Simulation summary

crystal	case	theory	remark	isotropic hyperfine coupling constant of ¹⁷⁷Hf [MHz]	axial part (A∥ − A_iso)/2 of the ¹⁷⁷Hf hyperfine tensor [MHz]
m-HfO2	aluminum-copper pair (Al_{Hf}–Cu_{i}), charge +3, spin 1/2, about C1 symmetry, nucleus: Hf with 7 O at 2.02 to 2.21 Å, 2.18 Å from the atom with the most spin	r²SCAN on HSE06 geometries	the isotropic part lacks core polarization	-15.9	0.62